DFT results

[HISS] a regular Hf-O bond near the interface of amorphous HfO2 on amorphous SiO2, 2.1 Å into the amorphous HfO2 from interface 1, total charge 0, reaction: among the atoms of Hf-O + NH3, a step that breaks Hf-O, Hf-O, Hf-O, Hf-O, Hf-O, Hf-O, Hf-O and N-H and forms Hf-O, Hf-N, Hf-O and O-H (remark: one path at one site in one model; a more direct path may be much lower; an end point may not be fully relaxed; more than one step, with one saddle converged; not checked against measurements): relative energy of the transition state (zero: separated neutral site and NH3 gas molecule) = 2.44 eV